Nb₂O₅ [Pmmn, #59] / DFT (r2SCAN) / formation energy per atom: -2.88 eV atom⁻¹; vs experimental value: Nb2O5 (phase not stated): formation enthalpy = -463.2 kcal/mol (298 K)
CdHgSTe [P3m1, #156] / SevenNet-l3i5 (machine-learned potential) / lowest optical-branch frequency at the BZ center (negative for an imaginary mode): 24.60 cm-1
K₃TaNb₂O₉ [Cmmm, #65], ε_biax = +1.6% in the (001) plane / DFT (PBEsol) / calculated minimum direct band gap: 1.831 eV
WMoO₆ [Imma, #74] / DFT (r2SCAN) / a-axis length: 7.487 Å / b-axis lattice constant: 7.487 Å / c lattice constant: 8.039 Å / volumetric mass density: 5.539 g/cm^3 / avg. NN distance rNN: 1.812 Å / shortest Mo nearest-neighbour distance: 1.719 Å